First-principles data

Calculations on BaPbSe2 (P4/mmm) with PBE (remark: doubtful: the cell and its end members may not have kept one structure) yield an energy of mixing from BaSe and PbSe in the Fm-3m structure of 22.99 meV/atom.